{"compound": "Dy2InGe2", "space_group": "P4/mbm", "method": "r2SCAN", "enthalpy of formation [eV/atom]": -0.8}
{"compound": "GaAlTe3", "space_group": "Cc", "method": "r2SCAN", "mass density [g/cm³]": 4.91, "ΔE vs. competing phases [meV per atom]": 7, "cohesion energy [eV/atom]": 3.12}